[PBEsol] Si: silicon with 2 P added and 3 Si removed, structure 47dc16: energy relative to the starting structure = -0.22 eV